Simulation summary

With GGA-PBEsol, we obtain for Al3 In1 O6 (space group Cm, No. 8) a hole mass (harmonic mean over directions) of 2.829 m_e.